DFT results

| crystal | space group | functional | result |
|---|---|---|---|
| Gd$_{2}$IrO$_{5}$ | P4/ncc | r2SCAN+rVV10 | theoretical energy gap 0.00 eV |
| Al$_{2}$SeSi | I$\bar{4}$2d | r2SCAN meta-GGA | D$_{calc}$ 2.85 g/cm3; decomposition energy ΔE$_{d}$ (compound minus competing phases) 71 meV/atom; cohesion energy 3.96 eV atom⁻¹ |
| CaLuAgTe3 | Pnma | r2SCAN+rVV10 | D$_{calc}$ 6.80 g/cm3; decomposition energy ΔE$_{d}$ (compound minus competing phases) 3 meV/atom; cohesion energy 4.22 eV atom⁻¹ |
| PbSn$_{2}$(011) | C2/m | r2SCAN meta-GGA | γ$_{surf}$ 0.51 J m⁻² |